Simulation summary

crystal & space group & system & functional & remark & result \\
\hline
(0001) rhombohedral intermetallic Sc$_{4}$Ir$_{2}$Rh surface & R$\bar{3}$m & film 21.9 angstroms in thickness & optB88-vdW & doubtful: it includes the strain energy of another functional's geometry & surface energy 1.35 J/m² \\
monoclinic HfSnPtSe$_{6}$ (hafnium tin platinum selenide) & Cm & 2D slab, 1L nanosheet & PBEsol & - & CBM depth below vacuum 4.78 eV \\